Q: What does r2SCAN give for the 193Ir Mössbauer spectrum of V2Ni5Ir2 (P-1)?
A: The isomer shift against Ir metal (Ir) is 1.39 mm/s.